At the DFT-PBEsol level, Rb3SiTe3 (space group No. 12) shows an average distance from the Rb site to its first coordination shell of 3.901 Å.

At the DFT-PBEsol level, Rb3Nb2S11 (space group C2/c) shows an average distance from the Rb site to its first coordination shell of 3.569 Å.